Simulation summary

[MS-B86bl] Pd4Si (space group P4/nbm, no. 125), (101) face, t_film = 9.1 Å (remark: doubtful: it includes the strain energy of another functional's geometry): surface energy = 1.50 J/m^2